{"formula": "orthorhombic antimony sulfide", "case": "As in an interstitial position", "xc": "r²SCAN+rVV10 with HSE06 band edges", "remark": "a lower state may be missing; a charge may not be stable", "most positive thermodynamically stable charge state [e]": 5}